Calculated properties

Formula, System, Functional, Remark, Result
gas-phase reaction SbH2(NMe2) → SbH3 + MeN=CH2, -, ωB97M-V//PBE0-D3(BJ), not checked against measurements, "single-step barrier height in enthalpy at 298 K 287.7 kJ/mol; one-step free-energy barrier, ΔG‡, at T = 298 K and p = 1 bar 289 kJ/mol; one-step free-energy barrier, ΔG‡, at T = 500 K and p = 1 bar 289 kJ/mol; one-step free-energy barrier, ΔG‡, at T = 700 K and p = 1 bar 290 kJ/mol"
gas-phase reaction Al(Me-amd)3 + H2O → Al(OH)(Me-amd)2 + HMe-amd, "Me-amd: N,N'-dimethylacetamidinato", ωB97M-V//PBE0-D3(BJ), not checked against measurements; the saddle lies below the separated products; the reactants first form a complex; the barrier from the reactants' complex may be much higher, "H_TS − ΣH(separated reactants) at 298 K, one step -23.8 kJ/mol; ΔG‡ (298 K, 1 bar), one step, relative to separated reactants 37 kJ/mol; ΔG‡ (500 K, 1 bar), one step, relative to separated reactants 75 kJ/mol; ΔG‡ (700 K, 1 bar), one step, relative to separated reactants 112 kJ/mol"
silyl-transfer reaction AlH(CH3)2 + SiH2Cl2 → Al(SiHCl2)(CH3)2 + H2 in the gas phase, -, PBE0-D3(BJ)//ωB97X-D3(BJ), not checked against measurements, enthalpic barrier at 298 K from infinitely separated reactants along the singlet reaction path 73.7 kJ/mol
addition reaction MoOCl4 + H2 → MoH(OH)Cl4 in the gas phase, -, PW6B95-D3(BJ)//ωB97X-D3(BJ), not checked against measurements, enthalpic barrier at 298 K from infinitely separated reactants along the singlet reaction path 215.0 kJ/mol
gas-phase reaction Al(CH3CH(CH2)CH3)2(acac) → AlH(CH3CH(CH2)CH3)(acac) + CH3C(CH2)CH3, acac: acetylacetonate, PBE0-D3(BJ), the same calculation in ωB97M-V missed its lab check on main-group barriers, "activation enthalpy of an individual reaction step at 298 K 193.8 kJ/mol; one-step entropy of activation (298 K, 1 bar) 1 J/(mol K)"
gas-phase ligand exchange SiH3N(CH3)2 + Al(CH3)3 → SiH3CH3 + Al(N(CH3)2)(CH3)2, -, PW6B95-D3(BJ)//ωB97X-D3(BJ), not checked against measurements, enthalpic barrier at 298 K from infinitely separated reactants along the singlet reaction path 0.9 kJ/mol
gas-phase reaction Hf(CH3O)3Cp + Si(OH)2(OSiH3)2 → Hf(OSi(OH)(OSiH3)2)(CH3O)3 + CpH, second reactant: a molecular model of a geminal silanol; surface modeled: silica, PW6B95-D3(BJ)//ωB97X-D3(BJ), not checked against measurements, enthalpic barrier at 298 K from infinitely separated reactants along the singlet reaction path 18.6 kJ/mol
the gas-phase reaction BiH2(NEtMe) → BiH2(NHMe) + C2H4, -, ωB97M-V//PBE0-D3(BJ), not checked against measurements, "single-step barrier height in enthalpy at 298 K 253.9 kJ/mol; one-step free-energy barrier, ΔG‡, at T = 298 K and p = 1 bar 254 kJ/mol; one-step free-energy barrier, ΔG‡, at T = 500 K and p = 1 bar 254 kJ/mol; one-step free-energy barrier, ΔG‡, at T = 700 K and p = 1 bar 254 kJ/mol"